Relaxed structures from a DFT study of these cases:
- a Si dangling bond (backed by three C) with P in place of the Si near the interface of nitrided SiO2 on the polar faces of 4H-SiC
- a Si dangling bond (backed by three C) near the interface of nitrided SiO2 on the polar faces of 4H-SiC

They can include metastable forms and reference structures, such as a clean host or a free molecule. Learned potentials proposed many of the starting structures, and made any amorphous part.

A periodic cell (C83H2N13O62PSi121, charge -2), relaxed in r2SCAN:
282
Lattice="11.0972 0 0 -0.4268 11.089 0 -0.4669 -0.38 26.8402" pbc="T T T"
C 7.985 0.696 0.544
C 2.02 2.058 0.717
C 3.288 7.285 0.701
C 0.207 7.945 0.694
C 10.126 2.942 0.799
C 6.338 6.518 0.763
N 5.002 1.381 0.919
C 1.213 5.054 0.864
N 8.369 8.789 0.889
N 5.399 9.562 0.858
N 2.446 10.246 0.939
N 10.539 10.968 0.902
N 7.086 3.606 0.966
N 4.188 4.285 0.975
N 9.249 5.821 1.003
Si 9.72 1.143 1.315
Si 5.023 7.856 1.286
Si 1.994 8.546 1.34
Si 10.043 9.285 1.304
Si 7.092 10.013 1.257
Si 1.573 0.32 1.372
Si 6.685 1.894 1.364
Si 3.754 2.585 1.369
Si 0.757 3.333 1.428
Si 8.772 4.125 1.442
Si 5.841 4.776 1.44
Si 2.938 5.516 1.433
Si 8.05 7.078 1.412
Si 4.142 10.758 1.373
Si -0.159 6.244 1.476
C 9.68 1.13 3.217
C 6.707 1.857 3.25
C 4.992 7.772 3.202
C 1.991 8.496 3.235
C 10.125 9.233 3.212
C 7.128 10.03 3.187
C 1.578 0.378 3.253
C 3.71 2.589 3.26
C 0.743 3.33 3.296
C 8.829 4.085 3.306
C 5.856 4.827 3.303
C 2.879 5.563 3.298
C -0.122 6.286 3.325
C 7.976 7.054 3.281
C 4.143 10.731 3.256
Si 8.843 10.481 3.85
Si 6.276 0.14 3.871
Si 3.288 0.866 3.889
Si 0.299 1.594 3.887
Si 8.406 2.351 3.88
Si 5.426 3.088 3.901
Si 2.456 3.826 3.915
Si 10.543 4.561 3.921
Si 7.559 5.327 3.92
Si 4.584 6.058 3.906
Si 1.588 6.785 3.902
Si 9.687 7.535 3.905
Si 6.705 8.295 3.861
Si 3.708 9.007 3.861
Si 0.72 9.74 3.874
C 6.285 0.131 5.781
C 3.298 0.868 5.789
C 0.309 1.603 5.781
C 8.422 2.344 5.784
C 5.439 3.088 5.792
C 2.455 3.829 5.8
C 10.557 4.563 5.805
C 7.565 5.318 5.806
C 4.587 6.058 5.796
C 1.595 6.784 5.8
C 9.696 7.531 5.796
C 6.703 8.277 5.771
C 3.72 8.997 5.774
C 0.735 9.731 5.776
C 8.846 10.475 5.757
Si 1.588 0.366 6.399
Si 9.699 1.104 6.394
Si 6.716 1.853 6.412
Si 3.734 2.595 6.412
Si 0.743 3.329 6.407
Si 8.84 4.077 6.406
Si 5.858 4.819 6.421
Si 2.883 5.557 6.416
Si -0.121 6.298 6.41
Si 7.985 7.045 6.417
Si 5.004 7.779 6.414
Si 2.015 8.508 6.418
Si 10.124 9.255 6.411
Si 7.138 9.992 6.401
Si 4.149 10.724 6.409
C 1.588 0.364 8.285
C 9.693 1.103 8.281
C 6.71 1.859 8.309
C 3.736 2.601 8.296
C 0.74 3.335 8.296
C 8.832 4.085 8.284
C 5.852 4.818 8.315
C 2.882 5.561 8.301
C -0.128 6.305 8.293
C 7.985 7.042 8.315
C 4.998 7.776 8.312
C 2.01 8.509 8.321
C 10.124 9.258 8.31
C 7.132 9.991 8.302
C 4.144 10.724 8.312
Si -0.113 -0.107 8.939
Si 7.989 0.624 8.938
Si 5.002 1.363 8.94
Si 2.036 2.079 8.894
Si 10.099 2.837 8.876
Si 7.135 3.589 8.938
Si 1.167 5.092 8.9
Si 9.271 5.803 8.936
Si 6.276 6.545 8.944
Si 8.416 8.771 8.938
Si 5.425 9.494 8.947
Si 4.148 4.325 8.952
Si 3.293 7.28 8.961
Si 0.297 8.021 8.954
Si 2.434 10.232 8.955
C 10.09 2.839 10.731
C -0.107 -0.095 10.85
C 7.989 0.627 10.837
C 4.996 1.366 10.838
C 2.043 2.073 10.759
C 7.139 3.596 10.836
C 1.166 5.106 10.768
C 9.271 5.803 10.843
C 6.277 6.546 10.843
C 8.416 8.781 10.836
C 5.415 9.486 10.849
C 4.148 4.328 10.866
C 3.287 7.271 10.867
C 0.285 8.021 10.865
C 2.426 10.226 10.868
Si 0.734 3.336 11.173
Si 9.706 1.147 11.444
Si 6.706 1.867 11.446
Si 8.867 4.064 11.449
Si 7.988 7.055 11.441
Si 1.6 0.397 11.511
Si 3.704 2.595 11.471
Si 5.869 4.821 11.482
Si 2.845 5.546 11.498
Si -0.118 6.279 11.497
Si 4.995 7.758 11.495
Si 1.993 8.492 11.493
Si 10.123 9.279 11.48
Si 7.117 9.991 11.457
Si 4.141 10.725 11.469
C 0.739 3.322 12.903
C 9.721 1.165 13.345
C 6.688 1.87 13.321
C 7.975 7.085 13.309
C 7.107 9.964 13.348
C 3.692 2.608 13.383
C 8.901 4.056 13.374
C 5.908 4.827 13.404
C 2.834 5.509 13.439
C 5.016 7.73 13.418
C 1.981 8.482 13.387
C 10.12 9.311 13.399
C 4.143 10.706 13.366
C 1.6 0.415 13.501
C -0.132 6.252 13.455
Si 0.358 1.824 13.93
Si 8.407 2.357 13.926
Si 2.224 3.737 13.917
Si -0.373 4.382 13.918
Si 7.658 5.338 13.934
Si 3.703 8.98 13.937
Si 6.258 0.142 13.955
Si 3.339 0.884 14.005
Si 5.424 3.119 13.993
Si 9.675 7.588 13.959
Si 8.808 10.542 13.96
Si 4.566 5.965 14.066
Si 1.568 6.731 14.083
P 6.711 8.25 14.125
Si 0.727 9.749 14.078
C 0.738 3.297 15.223
O 3.637 0.963 15.642
O 8.387 2.188 15.575
O 7.945 5.458 15.556
O 3.504 8.926 15.567
O 8.551 10.729 15.599
N 6.302 0.4 15.705
O 4.561 5.686 15.715
N 9.519 7.779 15.681
N 5.382 3.099 15.764
N 0.752 9.43 15.836
N 1.63 6.791 15.877
Si 7.923 0.75 16.196
Si 5.058 1.458 16.294
H 0.722 3.275 16.313
Si 2.144 8.43 16.297
Si 8.979 6.334 16.438
Si 5.016 4.492 16.734
O 10.343 5.452 16.739
Si -0.61 8.779 16.704
Si 0.606 6.261 17.187
O 6.125 5.163 17.73
O 0.034 7.692 17.744
O 7.921 0.87 17.78
O 3.919 3.932 17.841
O 8.214 6.792 17.762
O 2.602 8.415 17.832
O 9.77 9.696 17.837
O 4.905 1.511 17.918
Si 6.868 6.353 18.524
O 1.158 5.66 18.619
O 5.936 7.67 18.702
O 0.268 0.666 18.842
Si 3.997 2.586 18.752
O 2.511 1.992 18.967
Si 10.006 10.474 19.224
Si 7.618 0.383 19.277
O 6.021 10.34 19.328
Si 2.462 8.857 19.361
O 2.061 10.424 19.366
Si 1.716 0.745 19.571
Si 5.527 8.839 19.748
O 8.995 -0.252 19.797
O 7.429 5.818 19.938
Si 0.676 6.382 20.029
O 3.937 8.791 20.011
O 7.406 1.732 20.139
O 10.133 6.222 20.12
O 1.427 7.842 20.103
O 4.62 2.798 20.222
O -0.379 9.815 20.564
Si 8.796 5.523 20.754
O 8.918 3.893 20.859
O 6.224 8.45 21.146
O 1.419 0.868 21.174
Si 7.911 2.708 21.342
O 1.179 5.657 21.393
Si 5.12 2.611 21.745
Si 0.208 10.679 21.834
O 6.539 3.386 21.9
O 5.442 1.071 22.154
O 8.564 6.132 22.221
O 7.597 10.421 22.16
O 8.645 1.834 22.493
Si 6.604 9.204 22.509
O 3.974 3.113 22.749
O 10.519 0.052 22.77
O 1.262 9.91 22.793
Si 8.963 0.328 23.011
Si 1.279 5.785 23.001
O 5.308 9.81 23.25
O 2.325 6.932 23.44
O 7.336 8.156 23.45
Si 5.284 0.24 23.54
O 1.829 4.375 23.535
Si 7.724 6.601 23.501
O 6.391 5.697 23.663
O -0.115 6.121 23.73
O 3.718 0.232 23.854
Si 3.174 3.658 24.04
Si 2.037 10.364 24.157
O 8.612 0.001 24.568
O 4.58 7.311 24.649
O 6.146 0.87 24.771
O 4.195 4.676 24.768
Si 5.289 5.861 24.83
O 8.631 6.526 24.811
Si 2.986 7.524 24.788
O 2.584 9.065 24.914
O 1.501 0.135 25.112
O 2.632 2.529 25.056
Si 10.121 6.042 25.109
O -0.064 2.146 25.194
O 8.273 2.359 25.337
O 9.979 4.456 25.443
Si 7.604 0.859 25.534
Si 1.411 1.651 25.694
Si 9.734 2.902 25.833
O 2.53 6.705 26.112
O -0.29 7.143 26.113
O 6.117 5.88 26.202
H 0.794 4.682 26.614

A periodic cell (C83H2N13O62PSi121), relaxed in r2SCAN:
282
Lattice="11.0972 0 0 -0.4268 11.089 0 -0.4669 -0.38 26.8402" pbc="T T T"
C 7.986 0.701 0.546
C 2.027 2.059 0.715
C 3.286 7.288 0.695
C 0.208 7.947 0.687
C 10.129 2.939 0.797
C 6.341 6.514 0.756
N 5.005 1.377 0.925
C 1.215 5.057 0.865
N 8.375 8.785 0.888
N 5.406 9.565 0.867
N 2.45 10.249 0.943
N 10.544 10.97 0.898
N 7.095 3.607 0.972
N 4.193 4.284 0.973
N 9.25 5.823 1.007
Si 9.729 1.135 1.309
Si 5.028 7.852 1.281
Si 1.994 8.55 1.333
Si 10.046 9.288 1.296
Si 7.104 10.007 1.255
Si 1.577 0.324 1.361
Si 6.681 1.902 1.352
Si 3.758 2.588 1.363
Si 0.764 3.331 1.426
Si 8.777 4.135 1.432
Si 5.842 4.776 1.437
Si 2.945 5.514 1.427
Si 8.049 7.075 1.404
Si 4.139 10.757 1.362
Si -0.158 6.249 1.467
C 9.684 1.133 3.214
C 6.71 1.855 3.244
C 4.994 7.772 3.198
C 1.993 8.496 3.23
C 10.126 9.238 3.211
C 7.129 10.028 3.186
C 4.143 10.732 3.25
C 1.578 0.377 3.251
C 3.713 2.59 3.26
C 0.746 3.333 3.293
C 8.832 4.087 3.3
C 5.856 4.827 3.303
C 2.883 5.563 3.295
C -0.119 6.286 3.318
C 7.981 7.056 3.279
Si 8.838 10.486 3.846
Si 6.277 0.139 3.878
Si 3.288 0.868 3.892
Si 0.3 1.604 3.886
Si 8.408 2.352 3.89
Si 5.427 3.088 3.9
Si 2.454 3.828 3.914
Si 10.548 4.56 3.923
Si 7.557 5.327 3.922
Si 4.584 6.062 3.905
Si 1.592 6.785 3.909
Si 9.691 7.537 3.906
Si 6.7 8.296 3.859
Si 3.711 9.005 3.864
Si 0.722 9.738 3.874
C 6.277 0.137 5.781
C 3.291 0.872 5.787
C 0.301 1.606 5.779
C 8.413 2.35 5.784
C 5.433 3.092 5.789
C 2.448 3.833 5.798
C 10.549 4.568 5.803
C 7.558 5.323 5.803
C 4.581 6.062 5.793
C 1.588 6.79 5.799
C 9.689 7.536 5.793
C 6.696 8.281 5.769
C 3.712 9.003 5.772
C 0.728 9.735 5.773
C 8.837 10.479 5.754
Si 1.582 0.369 6.398
Si 9.691 1.109 6.394
Si 6.708 1.858 6.416
Si 3.728 2.599 6.411
Si 0.736 3.334 6.409
Si 8.834 4.083 6.407
Si 5.853 4.822 6.42
Si 2.877 5.562 6.415
Si -0.127 6.303 6.411
Si 7.98 7.049 6.416
Si 4.995 7.783 6.415
Si 2.009 8.512 6.421
Si 10.119 9.257 6.41
Si 7.13 9.998 6.404
Si 4.142 10.728 6.411
C 1.586 0.365 8.28
C 9.691 1.104 8.275
C 6.707 1.861 8.307
C 3.734 2.603 8.291
C 0.737 3.337 8.291
C 8.828 4.089 8.281
C 5.849 4.82 8.31
C 2.879 5.562 8.296
C -0.132 6.309 8.289
C 7.982 7.045 8.31
C 4.994 7.777 8.308
C 2.008 8.511 8.321
C 10.121 9.26 8.305
C 7.128 9.994 8.299
C 4.141 10.727 8.309
Si -0.115 -0.105 8.935
Si 7.987 0.628 8.935
Si 4.998 1.366 8.94
Si 2.035 2.079 8.89
Si 10.094 2.838 8.87
Si 7.132 3.592 8.938
Si 4.145 4.327 8.949
Si 1.165 5.095 8.893
Si 9.268 5.806 8.935
Si 6.273 6.546 8.942
Si 8.414 8.773 8.937
Si 5.422 9.495 8.943
Si 3.29 7.28 8.957
Si 0.294 8.022 8.952
Si 2.431 10.236 8.954
C 10.086 2.837 10.722
C -0.108 -0.096 10.842
C 7.989 0.63 10.835
C 4.994 1.366 10.837
C 2.045 2.07 10.753
C 7.139 3.596 10.835
C 1.166 5.108 10.757
C 9.27 5.804 10.84
C 6.276 6.544 10.838
C 8.418 8.78 10.831
C 5.415 9.485 10.844
C 4.148 4.329 10.86
C 3.285 7.272 10.866
C 0.283 8.02 10.863
C 2.426 10.23 10.868
Si 0.733 3.336 11.16
Si 9.708 1.143 11.441
Si 6.702 1.87 11.446
Si 8.865 4.067 11.444
Si 7.984 7.056 11.438
Si 1.591 0.396 11.506
Si 3.706 2.601 11.467
Si 5.867 4.823 11.482
Si 2.848 5.544 11.493
Si -0.122 6.279 11.493
Si 4.998 7.755 11.494
Si 1.99 8.496 11.492
Si 10.12 9.282 11.479
Si 7.119 9.989 11.456
Si 4.143 10.726 11.466
C 0.735 3.331 12.886
C 9.72 1.169 13.341
C 6.689 1.874 13.317
C 7.972 7.087 13.303
C 7.103 9.969 13.342
C 3.691 2.612 13.379
C 8.898 4.059 13.367
C 5.906 4.831 13.4
C 2.83 5.513 13.434
C -0.134 6.258 13.45
C 5.011 7.736 13.413
C 1.98 8.485 13.379
C 10.117 9.314 13.392
C 4.14 10.712 13.36
C 1.594 0.418 13.5
Si 0.358 1.839 13.909
Si 8.406 2.361 13.936
Si 2.216 3.74 13.9
Si -0.375 4.386 13.912
Si 7.657 5.342 13.937
Si 3.698 8.985 13.942
Si 6.257 0.148 13.96
Si 3.336 0.889 14.016
Si 5.426 3.124 13.998
Si 9.67 7.592 13.968
Si 8.803 10.545 13.956
Si 4.563 5.968 14.067
Si 1.567 6.737 14.091
P 6.707 8.26 14.118
Si 0.725 9.746 14.079
C 0.735 3.304 15.207
O 3.64 0.969 15.642
O 8.39 2.19 15.576
O 7.949 5.463 15.55
O 3.495 8.941 15.565
O 8.556 10.736 15.59
N 6.302 0.407 15.702
O 4.554 5.681 15.706
N 9.507 7.787 15.679
N 5.38 3.103 15.761
N 0.743 9.434 15.828
N 1.633 6.8 15.871
Si 7.925 0.751 16.205
Si 5.06 1.464 16.304
H 0.72 3.279 16.297
Si 2.139 8.441 16.304
Si 8.981 6.336 16.442
Si 5.017 4.497 16.742
O 10.352 5.456 16.709
Si -0.619 8.787 16.708
Si 0.608 6.264 17.186
O 6.13 5.172 17.722
O 0.031 7.694 17.734
O 7.92 0.868 17.784
O 3.919 3.934 17.839
O 8.224 6.784 17.768
O 2.597 8.424 17.832
O 9.766 9.704 17.835
O 4.908 1.518 17.922
Si 6.873 6.354 18.532
O 1.159 5.66 18.611
O 5.947 7.674 18.702
O 0.277 0.664 18.842
Si 3.999 2.593 18.762
O 2.516 1.995 18.976
Si 10.01 10.478 19.228
Si 7.62 0.384 19.288
O 6.025 10.342 19.335
Si 2.467 8.858 19.368
O 2.07 10.426 19.375
Si 1.722 0.746 19.579
O 9.001 -0.244 19.803
Si 5.532 8.838 19.751
O 7.433 5.812 19.942
Si 0.682 6.378 20.029
O 3.943 8.783 20.01
O 7.41 1.735 20.146
O 10.14 6.218 20.12
O 1.43 7.839 20.1
O 4.629 2.812 20.225
O -0.376 9.811 20.565
Si 8.804 5.522 20.755
O 8.927 3.894 20.869
O 1.42 0.865 21.182
O 6.227 8.445 21.151
Si 7.92 2.71 21.348
O 1.192 5.651 21.391
Si 5.129 2.616 21.746
Si 0.21 10.672 21.834
O 6.549 3.384 21.914
O 5.436 1.071 22.155
O 8.573 6.14 22.222
O 7.591 10.426 22.165
O 8.654 1.836 22.502
Si 6.603 9.204 22.51
O 10.525 0.04 22.78
O 3.984 3.118 22.755
O 1.262 9.901 22.799
Si 8.969 0.326 23.005
Si 1.293 5.781 22.995
O 5.306 9.807 23.256
O 2.347 6.921 23.442
Si 5.277 0.237 23.534
O 1.83 4.372 23.549
Si 7.728 6.609 23.495
O 7.336 8.163 23.46
O 6.395 5.704 23.665
O -0.099 6.127 23.731
O 3.716 0.227 23.869
Si 3.183 3.661 24.039
Si 2.035 10.356 24.157
O 8.62 0.01 24.573
O 4.589 7.317 24.695
O 6.137 0.869 24.776
O 4.198 4.679 24.782
Si 5.296 5.86 24.829
O 8.634 6.53 24.811
Si 2.991 7.522 24.789
O 2.573 9.058 24.931
O 1.503 0.129 25.124
O 2.647 2.532 25.068
Si 10.126 6.049 25.093
O -0.056 2.156 25.206
O 8.268 2.367 25.348
Si 7.598 0.865 25.512
O 9.983 4.466 25.459
Si 1.422 1.65 25.679
Si 9.733 2.909 25.819
O 2.526 6.7 26.118
O -0.288 7.144 26.117
O 6.131 5.861 26.206
H 0.793 4.684 26.615

A periodic cell (C83H2N13O62PSi121, charge +1, net moment 1 μB), relaxed in r2SCAN:
282
Lattice="11.0972 0 0 -0.4268 11.089 0 -0.4669 -0.38 26.8402" pbc="T T T"
C 7.987 0.701 0.547
C 2.027 2.058 0.716
C 3.287 7.287 0.694
C 0.21 7.948 0.687
C 10.13 2.939 0.798
C 6.343 6.514 0.756
N 5.006 1.377 0.927
C 1.216 5.057 0.866
N 8.376 8.786 0.889
N 5.407 9.566 0.868
N 2.451 10.249 0.945
N 10.544 10.97 0.9
N 7.096 3.607 0.975
N 4.194 4.283 0.976
N 9.252 5.823 1.01
Si 9.73 1.135 1.306
Si 6.682 1.901 1.35
Si 5.029 7.852 1.276
Si 1.995 8.55 1.33
Si 10.048 9.288 1.293
Si 7.105 10.007 1.251
Si 1.578 0.324 1.359
Si 3.758 2.588 1.36
Si 0.765 3.331 1.424
Si 8.778 4.135 1.429
Si 5.843 4.776 1.434
Si 2.946 5.514 1.425
Si 8.051 7.075 1.401
Si 4.14 10.757 1.359
Si -0.157 6.249 1.465
C 9.685 1.133 3.216
C 6.711 1.856 3.245
C 4.995 7.772 3.199
C 1.994 8.496 3.231
C 10.127 9.238 3.212
C 7.131 10.028 3.187
C 1.579 0.377 3.252
C 3.714 2.591 3.261
C 0.747 3.333 3.295
C 8.833 4.087 3.301
C 5.857 4.827 3.304
C 2.884 5.563 3.297
C -0.117 6.286 3.319
C 7.982 7.056 3.28
C 4.144 10.733 3.251
Si 8.84 10.486 3.842
Si 6.278 0.139 3.874
Si 3.288 0.869 3.888
Si 0.301 1.604 3.883
Si 8.409 2.352 3.887
Si 5.428 3.088 3.896
Si 2.455 3.828 3.911
Si 10.549 4.56 3.92
Si 7.559 5.327 3.918
Si 4.585 6.062 3.901
Si 1.593 6.786 3.905
Si 9.692 7.538 3.901
Si 6.701 8.297 3.854
Si 3.712 9.005 3.859
Si 0.724 9.738 3.87
C 6.278 0.137 5.782
C 3.292 0.873 5.788
C 0.302 1.607 5.781
C 8.414 2.35 5.786
C 5.434 3.092 5.791
C 2.449 3.833 5.8
C 10.551 4.568 5.805
C 7.559 5.323 5.804
C 4.582 6.062 5.795
C 1.59 6.79 5.801
C 9.691 7.536 5.794
C 6.697 8.282 5.77
C 3.713 9.003 5.773
C 0.73 9.736 5.774
C 8.839 10.48 5.755
Si 1.584 0.37 6.393
Si 9.692 1.11 6.389
Si 6.709 1.859 6.41
Si 3.729 2.599 6.407
Si 0.738 3.335 6.405
Si 8.836 4.083 6.402
Si 5.854 4.822 6.414
Si 2.878 5.562 6.41
Si -0.126 6.303 6.406
Si 7.981 7.049 6.408
Si 4.996 7.783 6.407
Si 2.01 8.513 6.415
Si 10.121 9.258 6.403
Si 7.131 9.999 6.395
Si 4.143 10.729 6.404
C 1.587 0.367 8.281
C 9.692 1.106 8.277
C 6.708 1.862 8.31
C 3.734 2.603 8.293
C 0.738 3.338 8.295
C 8.83 4.089 8.284
C 5.85 4.82 8.311
C 2.88 5.563 8.299
C -0.13 6.309 8.292
C 7.984 7.045 8.312
C 4.995 7.778 8.309
C 2.009 8.512 8.323
C 10.124 9.262 8.306
C 7.13 9.995 8.3
C 4.141 10.729 8.31
Si -0.113 -0.103 8.93
Si 7.99 0.63 8.926
Si 4.999 1.368 8.935
Si 2.036 2.081 8.887
Si 10.097 2.84 8.868
Si 7.134 3.592 8.933
Si 4.145 4.326 8.944
Si 1.166 5.096 8.891
Si 9.271 5.805 8.925
Si 6.274 6.544 8.928
Si 3.291 7.28 8.948
Si 0.296 8.023 8.947
Si 8.418 8.774 8.923
Si 5.421 9.499 8.929
Si 2.432 10.238 8.949
C 10.088 2.839 10.725
C -0.106 -0.094 10.843
C 7.992 0.634 10.839
C 4.994 1.367 10.838
C 2.045 2.072 10.756
C 7.14 3.596 10.837
C 1.167 5.111 10.761
C 9.274 5.803 10.845
C 6.277 6.543 10.837
C 8.422 8.781 10.83
C 5.416 9.489 10.843
C 4.148 4.33 10.861
C 3.285 7.273 10.873
C 0.285 8.021 10.865
C 2.427 10.232 10.869
Si 0.734 3.338 11.162
Si 9.715 1.146 11.439
Si 6.699 1.872 11.445
Si 8.865 4.063 11.444
Si 7.99 7.051 11.398
Si 7.124 9.996 11.415
Si 1.593 0.399 11.504
Si 3.705 2.602 11.466
Si 5.864 4.816 11.477
Si 2.848 5.541 11.494
Si -0.116 6.282 11.494
Si 4.996 7.758 11.452
Si 1.989 8.501 11.49
Si 10.129 9.286 11.474
Si 4.138 10.732 11.461
C 0.733 3.337 12.889
C 9.72 1.171 13.342
C 6.691 1.87 13.319
C 7.972 7.089 13.301
C 7.103 9.965 13.348
C 3.691 2.614 13.381
C 8.898 4.061 13.373
C 5.905 4.826 13.4
C 2.832 5.517 13.438
C 5.022 7.741 13.432
C 1.985 8.485 13.379
C 10.122 9.317 13.391
C 4.138 10.716 13.36
C 1.594 0.421 13.501
C -0.138 6.262 13.456
Si 0.362 1.843 13.915
Si 8.406 2.359 13.943
Si 2.216 3.74 13.907
Si -0.373 4.389 13.923
Si 7.647 5.322 13.943
P 6.713 8.264 13.868
Si 6.24 0.161 13.97
Si 3.331 0.896 14.02
Si 5.423 3.118 14.007
Si 9.689 7.603 13.981
Si 3.686 9.005 13.95
Si 8.827 10.553 13.964
Si 4.561 5.942 14.081
Si 1.568 6.739 14.101
Si 0.732 9.75 14.085
C 0.737 3.305 15.214
O 7.932 5.495 15.546
O 3.639 0.966 15.643
O 8.388 2.189 15.58
O 3.499 8.93 15.568
O 8.537 10.731 15.585
N 6.298 0.403 15.705
O 4.563 5.679 15.714
N 9.477 7.808 15.682
N 5.381 3.101 15.765
N 0.744 9.428 15.826
N 1.633 6.796 15.874
Si 7.919 0.755 16.217
Si 5.053 1.464 16.317
H 0.724 3.277 16.304
Si 2.139 8.434 16.317
Si 8.975 6.347 16.454
O 10.345 5.464 16.692
Si -0.621 8.795 16.716
Si 5.02 4.491 16.76
Si 0.605 6.26 17.193
O 6.135 5.171 17.726
O 0.023 7.692 17.726
O 7.912 0.864 17.79
O 3.918 3.929 17.844
O 8.21 6.795 17.77
O 2.598 8.415 17.838
O 9.769 9.718 17.833
O 4.905 1.516 17.928
O 1.15 5.656 18.612
Si 6.867 6.355 18.552
O 5.935 7.672 18.705
Si 3.994 2.59 18.777
O 0.267 0.673 18.853
O 2.511 1.991 18.976
Si 10.007 10.482 19.239
Si 7.612 0.379 19.3
O 6.014 10.34 19.33
Si 2.46 8.857 19.377
O 2.057 10.422 19.358
Si 1.716 0.745 19.585
O 8.99 -0.261 19.801
Si 5.524 8.838 19.761
O 7.434 5.813 19.952
Si 0.678 6.371 20.04
O 3.934 8.784 20.017
O 7.409 1.733 20.15
O 10.137 6.213 20.118
O 1.42 7.835 20.096
O 4.629 2.81 20.232
O -0.376 9.811 20.567
Si 8.805 5.517 20.767
O 8.925 3.889 20.868
O 1.428 0.857 21.188
O 6.227 8.446 21.153
Si 7.919 2.708 21.355
O 1.193 5.646 21.396
Si 5.129 2.615 21.757
Si 0.211 10.668 21.843
O 6.548 3.384 21.917
O 5.437 1.069 22.158
O 8.578 6.135 22.23
O 7.589 10.427 22.166
O 8.654 1.834 22.506
Si 6.604 9.204 22.515
O 10.523 0.039 22.78
O 3.981 3.117 22.759
O 1.261 9.893 22.804
Si 8.968 0.324 23.009
Si 1.295 5.778 23.002
O 5.305 9.804 23.258
O 2.352 6.918 23.443
Si 5.276 0.234 23.538
Si 7.73 6.608 23.502
O 7.34 8.162 23.46
O 1.829 4.369 23.555
O 6.396 5.703 23.666
O -0.098 6.129 23.733
O 3.714 0.223 23.869
Si 3.183 3.659 24.045
Si 2.035 10.351 24.162
O 8.62 0.007 24.576
O 4.592 7.315 24.703
O 6.135 0.866 24.78
O 4.199 4.678 24.786
Si 5.298 5.858 24.831
O 8.635 6.531 24.818
Si 2.994 7.52 24.791
O 2.574 9.054 24.937
O 1.503 0.125 25.128
O 2.649 2.529 25.074
Si 10.127 6.049 25.094
O -0.056 2.154 25.207
O 8.267 2.366 25.349
Si 7.598 0.865 25.512
O 9.986 4.466 25.462
Si 1.422 1.648 25.678
Si 9.734 2.909 25.817
O 2.525 6.696 26.12
O -0.285 7.143 26.12
O 6.135 5.856 26.209
H 0.794 4.683 26.616
